Computed values

A (102) slab of CuSb$_2$Y (#129) was studied in DFT-PBEsol, where its surface energy per unit area equals 0.8 J/m^2.
Within r2SCAN+rVV10, a (001) slab of La$_2$Te (#139) is found to have a surface energy per unit area of 0.9 J/m^2.
A (02$\bar{2}$1) slab of CaGe$_4$O$_9$ (#150) was studied in DFT (r2SCAN), where its surface energy per unit area equals 1.0 J/m^2.
Within r2SCAN+rVV10, a (0001) slab of ordered WTe$_{0.5}$S$_{1.5}$ (#156) is found to have a surface energy per unit area of 0.2 J/m^2.